compound, space group, system, functional, result
PtPd2NiSi4, P4mm, biaxially strained by -3.6% in the (001) plane, DFT-PBEsol, computed band gap 0.00 eV
ZrV2N3, I4/mmm, -, PET-OMAD-S (machine-learned potential), energy of formation -1.35 eV/atom
TaCoCu, Imma, -, DFT-r2SCAN, volume 12.8 Å³/atom
BaSrF4, P4/nmm, -0.5% biaxial strain in the (001) plane, SevenNet-0 (machine-learned potential), volume 18.7 Å³/atom